DFT results

Compound & Symmetry & Theory & E_form [eV/atom] \\
\hline
Sc3Zr4S7 & P-6, no. 174 & r²SCAN+rVV10 & -1.94 \\
NiTiSiO5 & P21/m & r²SCAN+U & -2.70 \\
AgZnBSe3 & I-42d, no. 122 & r²SCAN+rVV10 & -0.32 \\
BaLaNbO5 & P21/c, no. 14 & r²SCAN+rVV10 & -3.40 \\
Sr6Sn2NF & Fm-3m, no. 225 & r²SCAN+rVV10 & -1.38 \\
Co2FeNb3Te6 & P31m, no. 157 & r²SCAN+rVV10 & -0.40 \\
Pd3InSi4 & C2/m, no. 12 & DFT-r2SCAN & -0.32 \\
Ba2NiRuTe6 & P-1 & DFT-r2SCAN & -0.83 \\
CoNiB & P4/mbm, no. 127 & DFT-r2SCAN & -0.22 \\
Ti3PtP2 & Cmcm, no. 63 & r²SCAN+rVV10 & -1.15 \\
Y2Tc2O7 & Fd-3m, no. 227 & DFT-HSE06 & -2.64 \\
Cs4MnAs2S8 & P-1, no. 2 & DFT-HSE06 & -0.91 \\
InGeSb & P3, no. 143 & r²SCAN+rVV10 & -0.09 \\
yttrium metaborate & C2, no. 5 & r²SCAN+rVV10 & -2.96 \\
AlGe2N3 & Pca21, no. 29 & r²SCAN+rVV10 & -0.61 \\
LaSc2N3 & P3, no. 143 & DFT-r2SCAN & -1.88 \\
ScGa3N4 & Cm, no. 8 & DFT-r2SCAN & -0.79 \\
PrScSiO5 & P-1, no. 2 & DFT-r2SCAN & -3.53 \\
BaSb2Te4 & P21/c, no. 14 & HSEsol & -0.66 \\
RhNbF8 & C2/c, no. 15 & r²SCAN+rVV10 & -2.68 \\
Al3Si4Sb3 & C2 & r²SCAN+rVV10 & -0.02 \\
Ti3N2 & R-3c & DFT-r2SCAN & -1.62 \\
Lu2MoO5 & C2/m, no. 12 & DFT-r2SCAN & -3.22 \\
technetium trioxide & Pm-3m, no. 221 & DFT-r2SCAN & -1.46 \\
LuFe2CrO6 & P1, no. 1 & r²SCAN+U & -2.41 \\
Y2ScFe6Os3B6 & C222, no. 21 & DFT-r2SCAN & -0.36 \\
Ni2Pt3 & P-1 & DFT-r2SCAN & -0.09 \\
SnIrS4 & P-1, no. 2 & r²SCAN+rVV10 & -0.44 \\
MgTaSbO6 & P-31m, no. 162 & r²SCAN+rVV10 & -2.52 \\
lithium hexafluorotitanate & P42/mnm, no. 136 & DFT-r2SCAN & -3.51 \\
Nb5VS8 & Pmna & DFT-r2SCAN & -1.30 \\
BaSrPb2Sn2 & P2/m, no. 10 & DFT-r2SCAN & -0.61 \\